N_O + H near the interface of amorphous HfO2 on amorphous InGaZn4O7, in the amorphous InGaZn4O7, 2.7 Å away from interface 1 by DFT-HSE06 (remark: one site in one model; includes a wider rearrangement of the stack; an unsure charge correction; its depth differs with its charge; the passivant doesn't stay bonded at the defect; not checked against measurements) -> E_b(H) referenced to H interstitial 5.8 Å inside a-InGaZn4O7, bound > 0, E_F = E_V of a-InGaZn4O7 0.09 eV, E_B, positive when bound, relative to interstitial H 5.8 Å deep in amorphous InGaZn4O7, E_F at the centre of the amorphous InGaZn4O7 gap 0.78 eV